formula	symmetry	theory	net magnetic moment [μB/atom]
tin monotelluride (SnTe)	Cmc2$_1$, No. 36	r²SCAN+rVV10	0.00
LiPSr	P6$_3$/mmc, No. 194	HSE06 hybrid DFT	0.00
BHf$_3$Si$_3$Ta$_2$	P6$_3$/mcm, No. 193	r2SCAN meta-GGA	0.00
cobaltic fluoride (CoF$_3$)	Cmmm, No. 65	HSE06 hybrid DFT	0.00
Ag$_2$HfTe$_4$Tl$_2$	C222, No. 21	r²SCAN+rVV10	0.00
Lu2NbO5(OH)	P1	r2SCAN meta-GGA	0.00
wurtzite-derived Mg$_2$N$_3$P	-	GGA-PBE	0.00
AsCuZr	P6$_3$/mmc, No. 194	r2SCAN meta-GGA	0.00
CFN$_2$Sc	P2/m, No. 10	r2SCAN meta-GGA	0.00
MoO$_6$Sr$_2$Ta	I4/m, No. 87	r²SCAN+U	0.00
F$_3$NW	Imm2, No. 44	r²SCAN+U+rVV10	0.00
CrFeScSi$_2$	Cmme, No. 67	r2SCAN meta-GGA	0.00
LuFe4Hf3O12	P1	r²SCAN+U	0.00
FeLiMgO$_3$	Imm2, No. 44	r²SCAN+U	0.00
FeSbTi	P4/nmm, No. 129	r²SCAN+rVV10	0.40
Co$_3$KSe$_6$	Cm, No. 8	r2SCAN meta-GGA	0.00